Calculated properties

free-standing fluorite-type CeO2 (Fm-3m) nanosheet with (111) faces and 6 cation layers, 2 Y_Ce and 1 V_O in a bare 1×2 cell of 102 Å², dopants in the first subsurface cation layer by r2SCAN on r2SCAN+rVV10 geometries (remark: not checked against measurements) → solution energy (taking up bixbyite Y2O3 and giving off fluorite CeO2) 0.228 eV per Y, change on doping in the vacuum-level step (face near the dopants minus far face) -0.42 eV